Calculated properties

tetragonal-phase SrTiO₃(001), SrO-terminated and hydroxylated (3.3 Sr–OH–Sr bridges and 3.3 lattice OH per nm²), etch step *Sr + *OH + HF(g) + HF(g) → *Sr-F + HF(g) + H2O(g) (HF turning OH into H2O, with a second HF as the proton's relay, with its F going to Sr), 1.21 nm² cell
functional: ωB97M-V//r2SCAN+rVV10
remark: not checked against measurements; a better way to the gas may need less; no saddle was found; other bonds change too; the surface is metastable, as it has a lower form
overall barrier including desorption (largest rise from any state to a later one): 2.80 eV

Nb(110) with 3.3 Cl per nm² on its terrace, etch step *NbCl3 + *Cl → NbCl4(g) (the Nb is an adatom, and takes Cl from the terrace), 1.23 nm² cell
functional: RPBE//r2SCAN+rVV10
remark: not checked against measurements; a higher saddle may lie on the way; the open-shell product is less sure; the saddle may be that of another motion
overall barrier including desorption (largest rise from any state to a later one): 3.07 eV

α-cristobalite SiO2(101) with 4.9 single silanols per nm², reaction O-SiH2(NHtBu)* + OH → O-SiH2(OH)* + NHtBu (ligand's substitution by a radical; following O-H* + SiH2(NHtBu)2 → O-SiH2(NHtBu)* + tBuNH2; the grafted Si is bonded to one O of the surface), 1.63 nm² cell
functional: HSE06-D3(BJ)//r2SCAN+rVV10
remark: not checked against measurements; no saddle was found
overall energy barrier including desorption (largest rise from any state to a later one): 0.91 eV

inward diffusion of B at the stepped Rh(211) surface, 1.4 B atoms/nm², from its most stable site on the surface to that up to 2.15 Å deep
functional: rev-vdW-DF2
remark: not checked against measurements
Ea (overall, without ZPE): 1.09 eV
zero-point energy correction to the barrier: -0.02 eV
pre-exp. factor (300 °C): 7.8e+12 s⁻¹

H-covered Si(111) with one adatom bound to each topmost Si, etch step (*Si)3SiH + OH(g) → (*Si)3Si• + H2O(g) (OH• taking H), 1.15 nm² cell
functional: rev-vdW-DF2//r2SCAN+rVV10
remark: r2SCAN+rVV10 missed its lab check on barriers; a lower path may exist; no saddle was found; semilocal DFT tends to lower or remove radicals' barriers
overall energy barrier (largest increase from any state to a subsequent one, including desorption): 0.15 eV

α-Al₂O₃(0001) bearing 15.3 bridging OH per nm² (hydroxylated), reaction O-H* + SnMe(NMe2)3 → O-SnMe(NMe2)2* + HNMe2 (first ligand exchange), 1.37 nm² cell
functional: r2SCAN+rVV10
remark: this method missed its lab check on barriers; includes a rearrangement after desorption
overall energy barrier including desorption (largest rise from any state to a subsequent one): 0.70 eV

diffusion of B toward the bulk at the stepped Ir(211) surface, 1.4 B atoms/nm², from its most stable site on the surface to that up to 2.15 Å deep
functional: rev-vdW-DF2
remark: not checked against measurements; the saddle leads to a state with a displaced host atom
Ea (overall, without ZPE): 1.75 eV
zero-point energy correction to the barrier: -0.02 eV
pre-exp. factor (300 °C): 8.3e+12 s⁻¹

diffusion of subsurface F toward the Co/Si-terminated CoSi₂(110) surface, the most weakly bound atom of an adsorbed layer of 9.9 F atoms/nm² (8 per cell), with the others left on the surface, from its most stable site 2.15 to 4.3 Å deep to that up to 2.15 Å deep
functional: RPBE on rescaled rev-vdW-DF2 geometries
remark: not checked against measurements; the shallow and deep sites lie at nearly one depth; the layer reconstructs the surface, and other reconstructions may be lower; a host atom moved far off its site
Ea (overall, without ZPE): 0.65 eV

LiF(100) slab, ligand transfer F* + In(CH3)3 → CH3* + InF(CH3)2, which hands CH3 to a top Li atom (originally bonded to 5 F), 1.18 nm² cell
functional: RPBE//r2SCAN+rVV10
remark: r2SCAN+rVV10 missed its lab check on barriers; a higher saddle may lie on the way; no saddle was found; the ligand ends on another atom
overall barrier including desorption (largest rise from any state to a later one): 2.27 eV

m-ZrO₂(001) surface hydroxylated with 7.5 bridge-bonded OH per nm², reaction O-H* + O-Hf(C5H5)(NMe2)2* → (O)2Hf(C5H5)(NMe2)* + HNMe2 (later ligand exchange; following O-H* + HfCp(NMe2)3 → O-Hf(C5H5)(NMe2)2* + HNMe2; the grafted Hf is bonded to two O and one OH of the surface), 1.07 nm² cell
functional: ωB97M-V//r2SCAN+rVV10
remark: r2SCAN+rVV10 missed its lab check on barriers; the path ends above the lowest product, and the step's own rise may be far lower
overall energy barrier including desorption (largest rise from any state to a later one): 1.06 eV

amorphous Si₂N₂O surface with 1.7 NH₂/nm², 3.4 OH/nm² and 3.4 NH/nm², etch step (*N)(*O)2Si(NH2) + HF(g) + NH3(g) → (*N)(*O)SiF(NH2) + *OH + NH3(g) (HF breaking the Si-O back bond, with NH3 as the proton's relay), at the Si that starts bonded to O at 1.63, O at 1.64, N at 1.71 and N at 1.72 Å, whose 1.63 Å bond breaks, 1.18 nm² cell
functional: rev-vdW-DF2//r2SCAN+rVV10
remark: r2SCAN+rVV10 missed its lab check on barriers; a better way to the gas may need less; a higher saddle may lie on the way; a proton is already shared or passed in the adsorbed state; its edge-sharing tetrahedra may be unusually reactive; one patch of a glass that a learned potential made; one site of one small amorphous model; other bonds change too; the saddle covers only a later part of the step; the surface is metastable, as it has a lower form
overall energy barrier (largest increase from any state to a subsequent one, including desorption): 1.40 eV

inward diffusion of F at the Si-terminated IrSi(011) surface, axes b < a < c, 1.3 F atoms/nm², from its most stable site up to 2.15 Å deep to that 2.15 to 4.3 Å deep
functional: r2SCAN+rVV10 on rescaled rev-vdW-DF2 geometries
remark: not checked against measurements; a host atom moved far off its site; a whole plane shifted sideways, so it may depend on the slab's size
Ea (overall, without ZPE): 1.07 eV

adsorbate-free Ta(110), reaction F* + BF2* → BF3 (ligand's removal by a reducing agent's fragment; following BF3 → BF2* + F*; the grafted B is bonded to three Ta of the surface), 1.23 nm² cell
functional: rev-vdW-DF2//r2SCAN+rVV10
remark: not checked against measurements; a higher saddle may lie on the way
overall energy barrier including desorption (largest rise from any state to a later one): 1.31 eV

migration of the N atom deeper into Al₃Ta at its Al-terminated (110) surface, the most weakly bound atom of an adsorbed layer of 4.3 N atoms/nm² (3 per cell), with the others left on the surface, from its most stable site on the surface to that up to 2.15 Å deep
functional: r2SCAN+rVV10 on rescaled rev-vdW-DF2 geometries
remark: not checked against measurements
Ea (overall, without ZPE): 1.25 eV

5-fold site on the ScF₃(100) surface, ligand transfer F* + SiCl3(CH3) → Cl* + SiFCl2(CH3), which hands Cl to a top Sc atom (originally bonded to 5 F), 1.62 nm² cell
functional: ωB97M-V//r2SCAN+rVV10
remark: r2SCAN+rVV10 missed its lab check on barriers; a more strongly bound state lies off this path; the barrier may be largely the molecule's release from another site
overall barrier including desorption (largest rise from any state to a later one): 0.51 eV

SnF₄(001) slab, ligand transfer F* + Ga(CH3)3 → CH3* + GaF(CH3)2, which hands CH3 to a top Sn atom (originally bonded to 6 F), 1.65 nm² cell
functional: RPBE//r2SCAN+rVV10
remark: r2SCAN+rVV10 missed its lab check on barriers; a more strongly bound state lies off this path
overall barrier including desorption (largest rise from any state to a later one): 1.15 eV

InF3(01-12), ligand transfer F* + Zn(CH3)2 → CH3* + ZnF(CH3), which hands CH3 to a top In atom (originally bonded to 6 F), 1.17 nm² cell
functional: r2SCAN+rVV10
remark: this method missed its lab check on barriers; a barrierless path may exist; a lower path may exist; the product has a lower form; the saddle may be that of another motion
overall barrier including desorption (largest rise from any state to a later one): 2.35 eV

a-Ta₂O₅ surface with OH coverage of 4.7 nm⁻², etch step *Ta + *OH + HF(g) + H2O(g) → *Ta-F + H2O(g) + H2O(g) (HF turning OH into H2O, with H2O as the proton's relay), at a site with one Ta that starts bonded to O at 1.88, O at 1.89, O at 1.90, O at 1.91 and O at 2.05 Å, 1.27 nm² cell
functional: r2SCAN+rVV10
remark: not checked against measurements; a better way to the gas may need less; one patch of a glass that a learned potential made; the saddle may be that of another motion; the surface is metastable, as it has a lower form
overall energy barrier (largest increase from any state to a subsequent one, including desorption): 1.64 eV

diffusion of subsurface N toward the Al/Rh-terminated RhAl(110) surface, 1.3 N atoms/nm², from its most stable site up to 2.15 Å deep to that on the surface
functional: BEEF-vdW on rescaled rev-vdW-DF2 geometries
remark: not checked against measurements
Ea (overall, without ZPE): 0.24 eV

S penetration into TiSi(210) (Si/Ti termination), axes b < c < a, 1.0 S atoms/nm², from its most stable site on the surface to that up to 2.15 Å deep
functional: r2SCAN+rVV10 on rescaled rev-vdW-DF2 geometries
remark: not checked against measurements; the saddle leads to a state with a displaced host atom
Ea (overall, without ZPE): 4.21 eV

outward boron transport at the (100)-oriented tungsten surface, 1.2 B atoms/nm², from its most stable site 2.15 to 4.3 Å deep to that up to 2.15 Å deep
functional: rev-vdW-DF2
remark: not checked against measurements; a lower route may have been missed
Ea (overall, without ZPE): 1.79 eV
zero-point energy correction to the barrier: -0.04 eV
pre-exp. factor (300 °C): 9.2e+12 s⁻¹

α-AlF3(01-12) at its fivefold site, ligand transfer F* + CCl4 → Cl* + CFCl3, which hands Cl to a top Al atom (originally bonded to 5 F), 1.92 nm² cell
functional: rev-vdW-DF2//r2SCAN+rVV10
remark: r2SCAN+rVV10 missed its lab check on barriers; the ligand ends on another atom; the saddle may be that of another motion
overall barrier including desorption (largest rise from any state to a later one): 0.69 eV

outward hydrogen transport at the (111)-oriented palladium surface, the most weakly bound atom of an adsorbed layer of 15.1 H atoms/nm² (9 per cell), with the others left on the surface, from its most stable site 2.15 to 4.3 Å deep to that up to 2.15 Å deep
functional: BEEF-vdW on rescaled rev-vdW-DF2 geometries
remark: not checked against measurements
Ea (overall, without ZPE): 0.11 eV

bare anatase TiO₂(101) slab, etch step *OH + *OH → *O + H2O(g) (H2O forming from OH and a neighbouring OH; once the site has reacted with 2 HBr), 1.16 nm² cell
functional: RPBE//r2SCAN+rVV10
remark: not checked against measurements; a higher saddle may lie on the way; includes a rearrangement after desorption; the initial surface may have a lower form
overall energy barrier (largest increase from any state to a subsequent one, including desorption): 0.85 eV